First-principles data

Q: What does RPBE on rescaled r2SCAN geometries give for a free-standing 1.06 nm diameter [001] nanowire of TiSi (Pnma) (30 atoms per repeat, as Ti15Si15) (remark: not checked against measurements)?
A: The E − E_bulk per atom at 0 K is 0.598 eV atom⁻¹ and the (E − E_bulk)/A at 0 K (A the nominal surface area) is 1.69 J/m².

Q: What does r2SCAN meta-GGA give for an unsupported (111) film with a thickness of 2.84 nm, made of Al2Sc (Fd-3m) (25 atomic layers, both faces Al-terminated and cut 1.64 Å above the next Sc layer) (remark: not checked against measurements)?
A: The excess energy with respect to bulk at 0 K with metallic aluminum as the reference for surplus atoms is 0.078 eV atom⁻¹ and the nominal-area surface energy γ (0 K, excess atoms at the chemical potential of bulk Al metal) is 0.98 J/m².

Q: What does r2SCAN meta-GGA give for an unsupported (10-10) film with a thickness of 1.78 nm, made of Ti (P63/mmc) (14 atomic layers, both faces Ti-terminated and cut 0.85 Å above the next layer) (remark: not checked against measurements; magnetic here, unlike the bulk, perhaps spuriously; the density wasn't fully converged)?
A: The E − E_bulk per atom at 0 K is 0.259 eV atom⁻¹ and the (E − E_bulk)/A at 0 K (A the nominal surface area) is 2.13 J/m².

Task: estimate the RPBE on rescaled r2SCAN geometries result for an unsupported (100) film with a thickness of 1.23 nm, made of Ni2Si (Pnma) (30 atomic layers, both faces Ni-terminated and cut 0.63 Å above the next Ni layer) (remark: not checked against measurements).
Answer: E − E_bulk per atom at 0 K 0.176 eV atom⁻¹ and (E − E_bulk)/A at 0 K (A the nominal surface area) 1.57 J/m²

Q: What does r2SCAN meta-GGA give for an unsupported (001) film with a thickness of 1.26 nm, made of IrSi (Pnma) (16 atomic layers, both faces Si-terminated and cut 0.89 Å above the next Ir layer) (remark: not checked against measurements)?
A: The E − E_bulk per atom at 0 K is 0.337 eV atom⁻¹ and the (E − E_bulk)/A at 0 K (A the nominal surface area) is 2.39 J/m².

Q: What does r2SCAN meta-GGA give for a free-standing 0.78 nm diameter [001] nanowire of TiSi2 (Cmcm) (12 atoms per repeat, as Ti4Si8) (remark: not checked against measurements; magnetic here, unlike the bulk, perhaps spuriously)?
A: The E − E_bulk per atom at 0 K is 0.947 eV atom⁻¹ and the (E − E_bulk)/A at 0 K (A the nominal surface area) is 2.08 J/m².

Task: estimate the r2SCAN meta-GGA result for an unsupported (100) film with a thickness of 2.2 nm, made of TaN (Fm-3m) (10 atomic layers) (remark: not checked against measurements).
Answer: E − E_bulk per atom at 0 K -0.009 eV atom⁻¹ and (E − E_bulk)/A at 0 K (A the nominal surface area) -0.14 J/m²

Task: estimate the PBEsol on rescaled r2SCAN geometries result for an unsupported (110) film with a thickness of 0.21 nm, made of OsAl (Pm-3m) (1 atomic layer) (remark: not checked against measurements; the relaxation wasn't fully converged).
Answer: E − E_bulk per atom at 0 K 2.167 eV atom⁻¹ and (E − E_bulk)/A at 0 K (A the nominal surface area) 2.74 J/m²

Task: estimate the RPBE on rescaled r2SCAN geometries result for a suspended 1.27 nm diameter [110]-oriented nanowire of TaC (Fm-3m) (36 atoms per repeat, as Ta18C18) (remark: not checked against measurements).
Answer: E − E_bulk per atom at 0 K 0.629 eV atom⁻¹ and (E − E_bulk)/A at 0 K (A the nominal surface area) 2.84 J/m²

Task: estimate the r2SCAN meta-GGA result for a suspended 0.93 nm diameter [100]-oriented nanowire of ZrSi2 (Cmcm) (15 atoms per repeat, as Zr5Si10) (remark: not checked against measurements; partly reconstructed from the ideal cut; magnetic here, unlike the bulk, perhaps spuriously).
Answer: E − E_bulk per atom at 0 K 0.815 eV atom⁻¹ and (E − E_bulk)/A at 0 K (A the nominal surface area) 1.82 J/m²